Computed values

formula  space group  method  result  expt.
Cu1 Rh1 S2  P2_1/m  r²SCAN shifted to the HSE06 gap  refractive index for 589 nm light polarised parallel to the b-axis 4.23; principal refractive index at 589 nm (28° from a) 4.58; refractive index at 589 nm at 46° to the c axis 4.81  -
Cd1 Cl2 O1 Pb1  P2_1/c  r²SCAN shifted to the HSE06 gap  index of refraction at 589 nm almost perpendicular to the ab-plane 2.06; refractive index for 589 nm light polarised parallel to the b-axis 2.08; principal refractive index at 589 nm (7° from a) 2.09  -
Mo2 O8 Pr1 Tl1  P4/nnc  r²SCAN shifted to the HSE06 gap  refractive index perpendicular to the c axis at 589 nm 2.13; n (E ∥ c, λ = 589 nm) 2.17  -
Ag2 Ba1 S2 Se2 Si1  C2  r²SCAN+rVV10 shifted to the HSE06 gap  refractive index at 589 nm normal to the bc plane 2.52; refractive index for 589 nm light polarised parallel to the b-axis 2.68; n (E ∥ c, λ = 589 nm) 2.71  -
trichlorotriamminerhodium(III)  P2_1/m  r²SCAN+rVV10 shifted to the HSE06 gap  principal refractive index at 589 nm (32° from a) 1.82; refractive index at 589 nm at 36° to the c axis 1.86; refractive index for 589 nm light polarised parallel to the b-axis 1.86  Rh(NH3)3Cl3 (phase not stated): refractive index 1.766 (least principal value)
Ba2 Br8 Cs1 La1  Pmmm  r²SCAN+rVV10 shifted to the HSE06 gap  refractive index n_a at 589 nm 1.80; refractive index for 589 nm light polarised parallel to the b-axis 1.82; n (E ∥ c, λ = 589 nm) 1.82  -
Cl2 Cr1 I1  C2/m  r²SCAN+U+rVV10 shifted to the HSE06 gap  refractive index at 589 nm at 30° to the c axis 2.13; principal refractive index at 589 nm (43° from a) 2.42; refractive index for 589 nm light polarised parallel to the b-axis 2.48  -
Bi2 Na3 Se6 V1  C2/m  r²SCAN+rVV10 shifted to the HSE06 gap  principal refractive index at 589 nm (30° from a) 2.40; index of refraction at 589 nm almost perpendicular to the ab-plane 2.66; n(589 nm) at 30° from the b axis 3.20  -
Hf1 K3 S8 Tb3  R-3m  r²SCAN+rVV10 shifted to the HSE06 gap  refractive index perpendicular to the c axis at 589 nm 2.39; n (E ∥ c, λ = 589 nm) 2.19  -
Ag1 Cl6 Sc1 Zn1  P-31c  r²SCAN shifted to the HSE06 gap  refractive index perpendicular to the c axis at 589 nm 1.94; n (E ∥ c, λ = 589 nm) 1.92  -
Po2 Pt1 Rb2  Immm  r²SCAN shifted to the HSE06 gap+SOC  refractive index n_a at 589 nm 4.35; refractive index for 589 nm light polarised parallel to the b-axis 3.17; n (E ∥ c, λ = 589 nm) 2.34  -
H8 Mg2 Ru1 Yb1  P-3m1  r²SCAN shifted to the HSE06 gap  refractive index perpendicular to the c axis at 589 nm 2.64; n (E ∥ c, λ = 589 nm) 2.69  -